Calculated properties

crystal  case  theory  remark  solute segregation energy from its most stable site in bulk Ru to the most favourable segregation site (negative for exothermic segregation) [eV]
Cl-decorated (11-21)[1-100] symmetric tilt grain boundary in hcp Ru  1.19 solute atoms/nm²  DFT-PBEsol  the same calculation in r2SCAN missed its lab check  -1.13